Calculated properties

| Crystal | Symmetry | Case | Theory | Result | experiment |
|---|---|---|---|---|---|
| hexagonal MnB<sub>2</sub> | P6/mmm, hexagonal | under 20 GPa pressure | DFT (PBEsol) | lattice constant a 2.938 Å; lattice constant c 2.781 Å; density 6.115 g/cm³; mean distance to the nearest neighbour 1.862 Å; shortest distance from B to its first shell of neighbours 1.696 Å; longest distance from B to its first shell of neighbours 1.696 Å | MnB2 (P6/mmm) at ambient pressure: a = 3.009, c = 3.039 Å, density = 5.3 g/cm³ |
| tetragonal ordered Sn<sub>0.5</sub>Ge<sub>0.5</sub> | I-4m2, tetragonal | - | DFT (PBEsol) | lattice constant a 5.451 Å; lattice constant c 3.043 Å; density 7.029 g/cm³; mean distance to the nearest neighbour 2.830 Å; shortest distance from Sn to another atom 2.830 Å | - |
| monoclinic ordered In<sub>0.375</sub>Ga<sub>0.25</sub>Al<sub>0.375</sub>P | Cm, monoclinic | +1.5% equibiaxial strain in (001) | DFT (r2SCAN) | lattice constant a 26.45 Å; lattice constant b 4.034 Å; lattice constant c 6.838 Å; density 3.713 g/cm³; mean distance to the nearest neighbour 2.408 Å; shortest distance from Al to its first shell of neighbours 2.357 Å | - |
| tetragonal Fe<sub>3</sub>Pt<sub>2</sub>Co<sub>3</sub> | P-4m2, tetragonal | - | DFT (PBE) | lattice constant a 3.677 Å; lattice constant c 7.475 Å; density 12.07 g/cm³; mean distance to the nearest neighbour 2.597 Å; shortest distance from Pt to its first shell of neighbours 2.595 Å; longest distance from Pt to its first shell of neighbours 2.649 Å | - |